DFT results

anatase titanium(IV) oxide, Cu atom occupying a Ti lattice site (Cu_Ti) | DD-RSH-CAM (remark: this charge state isn't settled) | dNN(Cu–O) at q = -2: 2.00 Å | off-center displacement of Cu (charge state -2): 0.00 Å
gas-phase reaction Mo(EtCp)2H2 + NH3 → Mo(EtCp)H2(NH2) + EtCpH | ωB97M(2)//PBE0-D3(BJ) (remark: not checked against measurements) | ΔH_rxn at 298 K: 245.0 kJ mol⁻¹